Computed values

With r2SCAN-D4//ωB97X-D3(BJ), we obtain for the gas-phase dissociative ionization e⁻ + MoF2Cl3 → MoFCl3 + F⁺ + 2 e⁻ (remark: not checked against measurements) a thermodynamic energy threshold E_thr at 0 K of 21.34 eV.
Calculations on gas-phase ligand exchange between TiCl₄ and Al(C₂H₅)₃ to form Ti(C₂H₅)Cl₃ and Al(C₂H₅)₂Cl with r2SCAN-D4//ωB97X-D3(BJ) (remark: not checked against measurements) yield an enthalpy of the singlet transition state for step 1 of 2 relative to the separated reactants at 298 K of -19.8 kJ mol⁻¹.